According to PBE+U, LuEu2Ni2P3 (Cmcm) has a net magnetic moment μ of 1.75 μB/atom. At the DFT (PBE) level, VTaSe4 (P-6m2) (spins ferromagnetic) shows a net magnetic moment μ of 0.17 μB/atom.